{"formula": "clean W(110) surface", "case": "reaction Mo(cht)(CO)3 → Mo(cht)(CO)2* + CO* (Mo(cht)(CO)3 = tricarbonyl(cycloheptatriene)molybdenum) at a full inhibitor layer of butanethiol (bound by BuSH → C4H9S* + ½ H2; 6.1 per nm²), in-plane cell area 1.48 nm²", "xc": "r2SCAN+rVV10", "remark": "not checked against measurements; from a constrained structure, not a true saddle; the inhibitors move aside, over an unknown barrier", "transition-state energy (relative to the separated reactants) [eV]": 7.56, "shift of the transition-state energy by the inhibitor (inhibited less uninhibited surface, each at its best site) [eV]": 13.63}
{"formula": "TiN(111) with a full monolayer of O at the next-layer N lattice sites and 1/3 ML H bonded to O", "case": "reaction O-H* + Ru(cymene)(chd) → O-Ru(chd)(cymene·H)* (Ru(cymene)(chd) = (1,3-cyclohexadiene)(p-cymene)ruthenium), in-plane cell area 0.93 nm²", "xc": "optB88-vdW//r2SCAN+rVV10", "remark": "r2SCAN+rVV10 missed its lab check on barriers; from a constrained structure, not a true saddle", "transition-state energy (relative to the separated reactants) [eV]": -0.33}
{"formula": "clean Cu(111) surface", "case": "reaction Ru(tmm)(CO)3 → Ru(tmm)(CO)2* + CO* (Ru(tmm)(CO)3 = tricarbonyl(trimethylenemethane)ruthenium) at a full inhibitor layer of HCOOH (bound by HCOOH → CHO2* + ½ H2; 6.7 per nm²), in-plane cell area 1.48 nm²", "xc": "r2SCAN+rVV10", "remark": "not checked against measurements; a lower path may exist; from a constrained structure, not a true saddle; the inhibitors move aside, over an unknown barrier", "transition-state energy (relative to the separated reactants) [eV]": 1.15, "activation barrier (from the adsorbed state) [eV]": 1.71, "shift of the transition-state energy by the inhibitor (inhibited less uninhibited surface, each at its best site) [eV]": 1.78}
{"formula": "amorphous HfO2 film surface with an areal OH density of 6.7/nm²", "case": "reaction O-H* + Hf(MeCp)2Me(OMe) → O-Hf(MeCp)2Me* + MeOH (Hf(MeCp)2Me(OMe) = methoxo(methyl)bis(methylcyclopentadienyl)hafnium) at a full inhibitor layer of ethanol (bound by EtOH + OH* → C2H5O* + H2O; 5.9 per nm²), less one molecule per cell,, in-plane cell area 1.19 nm²", "xc": "ωB97M-V//r2SCAN+rVV10", "remark": "not checked against measurements; a spectator ligand has slipped on or left its metal; one patch of a glass that a learned potential made", "transition-state energy (relative to the separated reactants) [eV]": 1.81, "activation barrier (from the adsorbed state) [eV]": 2.92, "shift of the transition-state energy by the inhibitor (inhibited less uninhibited surface, each at its best site) [eV]": 2.56, "reaction energy (from the separated reactants to the adsorbed products) [eV]": 1.74, "reaction energy (from the separated reactants to the separated products) [eV]": 2.00}
{"formula": "bare Ru(0001)", "case": "reaction [C8H18O3P]* + HfCl4 → Cl* + [C8H18O3P]HfCl3* at a full inhibitor layer of octylphosphonic acid (bound by OctPO3H2 → PC8H18O3* + ½ H2; 5.7 per nm²), 1.57 nm² cell", "xc": "r2SCAN+rVV10", "remark": "not checked against measurements; a lower path may exist; the top may be a constrained point on the way into the layer", "transition-state energy (relative to the separated reactants) [eV]": 3.14}
{"formula": "dried a-SiO2 with strained, exposed Si sites and 1.4 free OH/nm²", "case": "reaction O-H* + Ru(tmm)(CO)3 → O-Ru(CO)3(tmm·H)* (Ru(tmm)(CO)3 = tricarbonyl(trimethylenemethane)ruthenium) at a full inhibitor layer of (dimethylamino)trimethylsilane (bound by SiMe3(NMe2) → SiC3H9* + C2H6N*; 0.7 per nm²), in-plane cell area 1.45 nm²", "xc": "optB88-vdW//r2SCAN+rVV10", "remark": "not checked against measurements; one patch of a glass that a learned potential made; the slab has a lower form", "transition-state energy (relative to the separated reactants) [eV]": 0.20, "activation barrier (from the adsorbed state) [eV]": 1.14, "shift of the transition-state energy by the inhibitor (inhibited less uninhibited surface, each at its best site) [eV]": 0.26, "reaction energy (from the separated reactants to the adsorbed products) [eV]": -1.00}